Computed values

an independent-particle absorption spectrum (r²SCAN, shifted to HSE06's gap) predicts that the lanthanum beryllium titanium sulfide La3BeTiS7 (#173) has a computed energy of the absorption threshold above the fundamental gap of 0.00 eV, a 589 nm birefringence of 1.306 and an index of refraction n for 589 nm light of 2.25. an independent-particle absorption spectrum (r²SCAN, shifted to HSE06's gap) gives Pr2K4TeSe2S4 (#3) (gap: HSE06, wavelength: 589, thickness: 500) (remark: 4f levels left out) a computed energy of the absorption threshold above the fundamental gap of 0.78 eV, an index of refraction n for 589 nm light of 2.68 and a 589 nm birefringence of 0.838. an independent-particle absorption spectrum (r²SCAN+rVV10, shifted to HSE06's gap) gives the platinum tin selenide PtSnSe (#198) (gap: HSE06, wavelength: 589, thickness: 500) a computed energy of the absorption threshold above the fundamental gap of 0.33 eV, an index of refraction n for 589 nm light of 4.82 and a 589 nm birefringence of 0.000. r²SCAN+U gives the strontium silver copper oxide Sr3AgCu2O6 (#63) (gap: own, wavelength: 589, thickness: 50) a computed energy of the absorption threshold above the fundamental gap of 0.06 eV, a computed Kane parameter Ep for the transition across the lowest direct bandgap of 0.00 eV, an index of refraction n for 589 nm light of 0.83 and a 589 nm birefringence of 2.583. an independent-particle absorption spectrum (r²SCAN, shifted to HSE06's gap) predicts that the hafnium titanium oxide HfTi5O12 (#65) has a computed energy of the absorption threshold above the fundamental gap of 0.52 eV, a 589 nm birefringence of 0.206 and an index of refraction n for 589 nm light of 2.47. an independent-particle absorption spectrum (r²SCAN+rVV10, shifted to HSE06's gap) gives NdAsSe (Amm2) (gap: HSE06, wavelength: 589, thickness: 500) (remark: 4f levels left out) a computed energy of the absorption threshold above the fundamental gap of 0.64 eV, an index of refraction n for 589 nm light of 4.34 and a 589 nm birefringence of 1.637. an independent-particle absorption spectrum (r²SCAN, shifted to HSE06's gap) predicts that ZrBa2SbO6 (#146) has a computed energy of the absorption threshold above the fundamental gap of 0.11 eV, a 589 nm birefringence of 0.047 and an index of refraction n for 589 nm light of 2.22. an independent-particle absorption spectrum (r²SCAN, shifted to HSE06's gap) predicts that Lu2ZrO5 (Cmc21) (gap: HSE06, wavelength: 589, thickness: 500) has a computed energy of the absorption threshold above the fundamental gap of 0.27 eV, an index of refraction n for 589 nm light of 1.91 and a 589 nm birefringence of 0.046. an independent-particle absorption spectrum (r²SCAN, shifted to HSE06's gap) gives SnGe7B24 (#8) (gap: HSE06, wavelength: 589, thickness: 500) a computed energy of the absorption threshold above the fundamental gap of 0.78 eV, an index of refraction n for 589 nm light of 3.60 and a 589 nm birefringence of 0.599. an independent-particle absorption spectrum (r²SCAN, shifted to HSE06's gap) gives Hg2WO4 (mercurous tungstate) (#7) a computed energy of the absorption threshold above the fundamental gap of 0.55 eV, a 589 nm birefringence of 0.541 and an index of refraction n for 589 nm light of 2.50. an independent-particle absorption spectrum (r²SCAN, shifted to HSE06's gap) predicts that the yttrium gold scandium sulfide YAu8Sc7S16 (#6) (gap: HSE06, wavelength: 589, thickness: 500) has a computed energy of the absorption threshold above the fundamental gap of 0.27 eV, an index of refraction n for 589 nm light of 3.05 and a 589 nm birefringence of 0.402. an independent-particle absorption spectrum (r²SCAN, shifted to HSE06+D3's gap) predicts that Ga5AsTe4 (#160) has a computed energy of the absorption threshold above the fundamental gap of 0.95 eV. an independent-particle absorption spectrum (r²SCAN+D4, shifted to HSE06's gap) predicts that Ge5S6 (#12) has a computed energy of the absorption threshold above the fundamental gap of 0.09 eV, a 589 nm birefringence of 0.040 and an index of refraction n for 589 nm light of 2.56. an independent-particle absorption spectrum (r²SCAN+U, shifted to HSE06's gap) gives Nb2V4O9 (P-3c1) (gap: HSE06, wavelength: 589, thickness: 30) a computed energy of the absorption threshold above the fundamental gap of 0.07 eV, an index of refraction n for 589 nm light of 3.95 and a 589 nm birefringence of 0.556. an independent-particle absorption spectrum (r²SCAN, shifted to HSE06's gap) gives the tantalum tungsten technetium sulfide TaW2TcS8 (#63) a computed energy of the absorption threshold above the fundamental gap of 0.89 eV, a 589 nm birefringence of 1.233 and an index of refraction n for 589 nm light of 4.04. an independent-particle absorption spectrum (r²SCAN, shifted to G0W0's gap) gives GeSi2O6 (#5) (gap: G0W0, wavelength: 589, thickness: 500) a computed energy of the absorption threshold above the fundamental gap of 0.44 eV, an index of refraction n for 589 nm light of 1.53 and a 589 nm birefringence of 0.008. an independent-particle absorption spectrum (r²SCAN, shifted to G0W0's gap) predicts that the dysprosium tungsten nitride DyWN3 (#33) (remark: 4f levels left out) has a computed energy of the absorption threshold above the fundamental gap of 0.20 eV, a 589 nm birefringence of 0.485 and an index of refraction n for 589 nm light of 3.99. an independent-particle absorption spectrum (r²SCAN+rVV10, shifted to HSE06's gap) predicts that SnZn2S2Cl4 (#115) (gap: HSE06, wavelength: 299, thickness: 500) has a computed energy of the absorption threshold above the fundamental gap of 0.26 eV, an index of refraction n for 299 nm light of 2.33 and a 299 nm birefringence of 0.215. an independent-particle absorption spectrum (r²SCAN+D4, shifted to HSE06's gap) predicts that Ga2Ge2SeS (#160) has a computed energy of the absorption threshold above the fundamental gap of 0.27 eV, a 589 nm birefringence of 0.016 and an index of refraction n for 589 nm light of 3.23. an independent-particle absorption spectrum (r²SCAN, shifted to HSE06's gap) gives CuSbTeSe (P3m1) a computed energy of the absorption threshold above the fundamental gap of 0.14 eV, a 589 nm birefringence of 1.015 and an index of refraction n for 589 nm light of 4.11. an independent-particle absorption spectrum (r²SCAN, shifted to HSE06's gap) predicts that GaIn2SiS3 (#164) has a computed energy of the absorption threshold above the fundamental gap of 0.43 eV, a 589 nm birefringence of 0.192 and an index of refraction n for 589 nm light of 2.92. an independent-particle absorption spectrum (r²SCAN, shifted to HSE06's gap) gives the calcium iridium oxide Ca3IrO6 (#148) a computed energy of the absorption threshold above the fundamental gap of 0.06 eV, a 589 nm birefringence of 0.155 and an index of refraction n for 589 nm light of 2.51. an independent-particle absorption spectrum (r²SCAN, shifted to HSE06's gap) gives TiBeLa3Te3S4 (#173) a computed energy of the absorption threshold above the fundamental gap of 0.04 eV, a 589 nm birefringence of 0.473 and an index of refraction n for 589 nm light of 3.20. an independent-particle absorption spectrum (r²SCAN, shifted to HSE06's gap) predicts that In5Ta5O4CN2F20 (#129) (gap: HSE06, wavelength: 589, thickness: 500) has a computed energy of the absorption threshold above the fundamental gap of 0.02 eV, an index of refraction n for 589 nm light of 1.77 and a 589 nm birefringence of 0.370. an independent-particle absorption spectrum (r²SCAN+rVV10, shifted to G0W0's gap) predicts that the lithium gallium arsenide LiGaAs4 (#22) has a computed energy of the absorption threshold above the fundamental gap of 0.24 eV, a 589 nm birefringence of 0.740 and an index of refraction n for 589 nm light of 4.05. an independent-particle absorption spectrum (r²SCAN+rVV10, shifted to HSE06's gap) predicts that Rb2Te2 (Pbam) has a computed energy of the absorption threshold above the fundamental gap of 0.57 eV, a 589 nm birefringence of 0.495 and an index of refraction n for 589 nm light of 2.31. an independent-particle absorption spectrum (r²SCAN+D4, shifted to HSE06's gap) predicts that GaGeSe (#164) has a computed energy of the absorption threshold above the fundamental gap of 0.18 eV, a 589 nm birefringence of 0.077 and an index of refraction n for 589 nm light of 3.28. an independent-particle absorption spectrum (r²SCAN+rVV10, shifted to G0W0's gap) gives GaAlSb2 (I-42d) a computed energy of the absorption threshold above the fundamental gap of 0.18 eV, a 589 nm birefringence of 0.007 and an index of refraction n for 589 nm light of 4.19. an independent-particle absorption spectrum (r²SCAN, shifted to HSE06+D3's gap) gives the mercury zinc telluride HgZn4Te5 (#160) a computed energy of the absorption threshold above the fundamental gap of 0.10 eV. r²SCAN+U gives the calcium iron osmium oxide Ca2FeOsO6 (#8) (gap: own, wavelength: 589, thickness: 50) a computed energy of the absorption threshold above the fundamental gap of 0.08 eV, a computed Kane parameter Ep for the transition across the lowest direct bandgap of 0.09 eV, an index of refraction n for 589 nm light of 2.20 and a 589 nm birefringence of 0.226. an independent-particle absorption spectrum (r²SCAN, shifted to HSE06's gap) gives the mercury indium selenide HgIn2Se2 (#164) a computed energy of the absorption threshold above the fundamental gap of 0.07 eV, a 589 nm birefringence of 0.161 and an index of refraction n for 589 nm light of 3.31. When CaO2 (tetragonal, I4/mmm) is measured, the refractive index is 1.895 (at 589 nm). an independent-particle absorption spectrum (r²SCAN, shifted to HSE06's gap) gives CaO2 (C2/c) (gap: HSE06, wavelength: 589, thickness: 500) a computed energy of the absorption threshold above the fundamental gap of 0.23 eV, an index of refraction n for 589 nm light of 1.77 and a 589 nm birefringence of 0.205.